Calculated properties

Compound; System; Functional; Remark; ¹⁷O quadrupolar coupling constant C_Q [MHz]
amorphous Ga-Zn oxide (Ga:Zn = 5:1); "O atom (bonded to 2 Ga and 1 Zn; 3.58 Å from the defect) at interstitial H (charge +1; as a hydroxyl; nearest metals Ga at 2.4 Å, Ga at 2.4 Å, Ga at 2.8 Å, Zn at 2.9 Å and Ga at 3.0 Å)"; HSE06 on r²SCAN geometries; "such values missed their lab check; a learned potential made the glass"; 4.28
amorphous indium gallium zinc oxide with an atomic ratio of In:Ga:Zn = 3:1:1; "O atom (bonded to 2 In and 1 Ga; 2.95 Å from the defect) at an O vacancy holding one H (charge +1; as H on metal; the missing O was bonded to 2 In, 1 Ga and 1 Zn; nearest metals Ga at 1.7 Å, In at 2.2 Å, In at 2.3 Å, Zn at 2.7 Å and Ga at 3.2 Å)"; LAK on r²SCAN geometries; "such values missed their lab check; a learned potential made the glass; includes a lasting rearrangement of the glass"; 4.65